Simulation summary

Crystal; Space group; Method; Result
In2CuLiTe4; I-4; hybrid DFT (HSE06); volume 31.7 Å³ per atom
BeLiKTe2; P3m1; PET-OMAD-S+D3(BJ) (machine-learned potential); lowest optical phonon at the zone centre (negative if imaginary) 62.21 cm⁻¹